Simulation summary

crystal, space group, method, energy separation ΔE to the next valence band [eV]
Cs2Ge4O7, "P-3m1, no. 164", DFT-r2SCAN, 0.03
PbCd2ZnF8, P2/m, DFT-r2SCAN, 0.71
RbGaGeSe3, Cmcm, r²SCAN+rVV10, 0.78
C16H24Cl4N2Pd, C2, r²SCAN+rVV10, 0.00